Simulation summary

With transition-state theory on optB88-vdW//r2SCAN+rVV10, we obtain for MoO2Cl2 adsorbed on a full inhibitor layer of aniline (bound by aniline + OH* → C6H6N* + H2O; 3.4 per nm²) on a-SiO2 slab with 4.1 surface OH per nm² (1.45 nm² cell) (remark: not checked against measurements; one patch of a glass that a learned potential made; the slab has a lower form; with estimated vibrations) a Arrhenius activation energy of molecular desorption (400 °C) of 0.56 eV, a log10 of the rate constant of molecular desorption in s⁻¹ (250 °C) of 11.0, a log10 of the rate constant of molecular desorption in s⁻¹ (400 °C) of 12.2 and a log10 of the rate constant of molecular desorption in s⁻¹ (550 °C) of 13.0.